DFT results

## hexagonal GaN, (B_Ga–N_i) defect complex, charge 0, spin 1/2, about Cs symmetry, nucleus: Ga with 4 N at 1.92 to 1.94 Å, 2.97 Å from the atom with the most spin
PBEsol on HSE06 geometries results
remark: the isotropic part lacks core polarization
isotropic hyperfine parameter a(⁶⁹Ga): -36.3 MHz
axial hyperfine coupling constant b of ⁶⁹Ga (with A∥ = a + 2b): -0.98 MHz